Formula & System & Functional & B-N distance (new bond in the second product) [Å] & B-N Mayer bond order (new bond in the second product) & Hirshfeld charge on the B in the second product [e] \\
\hline
the gas-phase ligand exchange Ru(Me-amd)2(CO)2 + BCl3 → Ru(Me-amd)Cl(CO)2 + BCl2N(C(CH3)(NCH3))(CH3) & Me-amd: N,N'-dimethylacetamidinate & ωB97X-D3(BJ) & 1.57 & 1.65 & 0.12 \\